DFT results

| Crystal | System | Theory | Remark | Harmonic free energy of adsorption at 10 Pa and 200 °C [eV] | Harmonic free energy of adsorption at 10 Pa and 300 °C [eV] | Harmonic free energy of adsorption at 10 Pa and 400 °C [eV] |
|---|---|---|---|---|---|---|
| AlI adsorbed on Mo(110) | - | RPBE//rev-vdW-DF2 | the same calculation in rev-vdW-DF2 missed its lab check on binding energies | -1.17 | -0.93 | -0.69 |
| PH$_{3}$/RuAl(100) (Al-terminated) | - | r2SCAN+rVV10//rev-vdW-DF2 | the same calculation in rev-vdW-DF2 missed its lab check on binding energies | 0.39 | 0.65 | 0.90 |
| IrF$_{3}$ adsorbed on the Ir(111) surface | - | r2SCAN+rVV10//rev-vdW-DF2 | the same calculation in rev-vdW-DF2 missed its lab check on binding energies | -3.12 | -2.83 | -2.54 |
| AlF2I adsorbed on Al/Ir-terminated IrAl(110) | - | r2SCAN+rVV10//rev-vdW-DF2 | the same calculation in rev-vdW-DF2 missed its lab check on binding energies; a pose with a barely broken bond is lower; some starts fell apart, so it may be short-lived | -1.60 | -1.33 | -1.06 |
| CH$_{3}$CH$_{2}$CH$_{2}$CH$_{3}$ adsorbed on the Rh(111) surface | - | optB88-vdW//rev-vdW-DF2 | the same calculation in rev-vdW-DF2 missed its lab check on binding energies | 0.45 | 0.68 | 0.91 |
| cyclo[C(CH2CH3)CH2CH2CH2CH] adsorbed on Si-terminated CoSi2(111) | - | r2SCAN+rVV10//rev-vdW-DF2 | the same calculation in rev-vdW-DF2 missed its lab check on binding energies | 0.51 | 0.77 | 1.02 |
| SiF$_{2}$I$_{2}$ adsorbed on Si-terminated t-WSi$_{2}$(112) | - | rev-vdW-DF2 | this method missed its lab check on binding energies | 0.76 | 1.02 | 1.27 |
| CH$_{3}$CH$_{2}$CH$_{3}$ adsorbed on NiSi(111) exposing both Ni and Si atoms | - | rev-vdW-DF2 | this method missed its lab check on binding energies | 0.72 | 0.93 | 1.14 |
| SiF$_{3}$I on the Si-terminated C49-TiSi$_{2}$(021) surface (a < c < b) | - | optB88-vdW//rev-vdW-DF2 | the same calculation in rev-vdW-DF2 missed its lab check on binding energies | 0.83 | 1.07 | 1.31 |
| RhF3 adsorbed on Si-terminated MnP-type RhSi(011) (axes b < a < c) | - | RPBE//rev-vdW-DF2 | the same calculation in rev-vdW-DF2 missed its lab check on binding energies | -2.86 | -2.58 | -2.30 |
| adsorbed CH$_{3}$CH$_{2}$CH$_{2}$CH$_{3}$ on silicon-terminated MoSi$_{2}$(10$\bar{1}$1) (hexagonal polymorph) | - | rev-vdW-DF2 | this method missed its lab check on binding energies | 0.69 | 0.91 | 1.12 |
| chd adsorbed on Al-terminated Al3Ti(110) | chd: 1,3-cyclohexadiene | optB88-vdW//rev-vdW-DF2 | the same calculation in rev-vdW-DF2 missed its lab check on binding energies | 0.42 | 0.68 | 0.93 |
| CHCCCH adsorbed on Ru(10-15) | - | optB88-vdW//rev-vdW-DF2 | the same calculation in rev-vdW-DF2 missed its lab check on binding energies | -3.32 | -3.04 | -2.76 |
| SiF3N(CH3)2 adsorbed on Si-terminated Mo3Si(110) | - | optB88-vdW//rev-vdW-DF2 | the same calculation in rev-vdW-DF2 missed its lab check on binding energies | 0.64 | 0.90 | 1.16 |
| SiH3CH2CHCH2 adsorbed on Si-terminated NiSi2(111) | - | r2SCAN+rVV10//rev-vdW-DF2 | the same calculation in rev-vdW-DF2 missed its lab check on binding energies | 0.18 | 0.46 | 0.75 |
| atomic I adsorbed on Sc/Si-terminated ScSi(010) (axes c < a < b) | - | r2SCAN+rVV10//rev-vdW-DF2 | the same calculation in rev-vdW-DF2 missed its lab check on binding energies; the program warned about an electronic state | -3.02 | -2.82 | -2.62 |
| AlF(CH$_{3}$CH(CH$_{2}$)CH$_{3}$)2 adsorbed on the Al termination of γ-TiAl(110) | - | r2SCAN+rVV10//rev-vdW-DF2 | the same calculation in rev-vdW-DF2 missed its lab check on binding energies; the slab's lower magnetic state isn't used | -0.45 | -0.15 | 0.15 |
| Al(C$_{2}$H$_{5}$)I$_{2}$/Al$_{3}$Ta(110) (Al-terminated) | - | RPBE//rev-vdW-DF2 | the same calculation in rev-vdW-DF2 missed its lab check on binding energies | 0.33 | 0.61 | 0.90 |
| C(CH$_{2}$)CHCHCHCH ring adsorbed on the silicon-terminated (210) face of HfSi (axes ordered b < c < a) | - | RPBE//rev-vdW-DF2 | the same calculation in rev-vdW-DF2 missed its lab check on binding energies | 0.23 | 0.52 | 0.81 |
| CH$_{3}$Cl(ads) on β-Mo$_{2}$N(001) (Mo/N-term.) | - | rev-vdW-DF2 | this method missed its lab check on binding energies | 0.34 | 0.55 | 0.76 |
| N$_{2}$ adsorbed on CoSi(100) exposing both Co and Si atoms | - | optB88-vdW//rev-vdW-DF2 | the same calculation in rev-vdW-DF2 missed its lab check on binding energies | 0.13 | 0.35 | 0.57 |
| SiI2 adsorbed on Si-terminated IrSi(011) (axes b < a < c) | - | rev-vdW-DF2 | this method missed its lab check on binding energies | -1.94 | -1.67 | -1.40 |
| Cu(P(CH3)3)Cp adsorbed on Cu(111) | - | optB88-vdW//rev-vdW-DF2 | the same calculation in rev-vdW-DF2 missed its lab check on binding energies | -0.06 | 0.21 | 0.48 |
| Al(CH$_{3}$)Cl$_{2}$ adsorbed on the Ni(111) surface | - | r2SCAN+rVV10//rev-vdW-DF2 | the same calculation in rev-vdW-DF2 missed its lab check on binding energies; a bond is so stretched that an adsorbate may be little more than its pieces; some starts fell apart, so it may be short-lived | -0.90 | -0.65 | -0.40 |
| cyclo[CH2CH2CH2CH2CH2] adsorbed on Al-terminated θ-CuAl2(001) | - | r2SCAN+rVV10//rev-vdW-DF2 | the same calculation in rev-vdW-DF2 missed its lab check on binding energies | 0.74 | 0.96 | 1.18 |
| C2H6 adsorbed on W(110) | - | rev-vdW-DF2 | this method missed its lab check on binding energies | 0.71 | 0.91 | 1.09 |
| atomic I adsorbed on Al/Ni-terminated NiAl(110) | - | RPBE//rev-vdW-DF2 | the same calculation in rev-vdW-DF2 missed its lab check on binding energies | -1.16 | -0.95 | -0.75 |
| Si(CH$_{3}$)$_{3}$(N(C(CH$_{3}$)(NCH$_{3}$))(CH$_{3}$)) on Co(0001) | - | optB88-vdW//rev-vdW-DF2 | the same calculation in rev-vdW-DF2 missed its lab check on binding energies | 0.23 | 0.58 | 0.92 |
| CH3C(NH)NH2 adsorbed on Al/Co-terminated CoAl(110) | - | optB88-vdW//rev-vdW-DF2 | the same calculation in rev-vdW-DF2 missed its lab check on binding energies | -0.22 | 0.09 | 0.39 |
| H$_{2}$O on Ni-terminated δ-Ni$_{2}$Si(100), indexed with b < a < c | - | optB88-vdW//rev-vdW-DF2 | the same calculation in rev-vdW-DF2 missed its lab check on binding energies | 0.40 | 0.61 | 0.81 |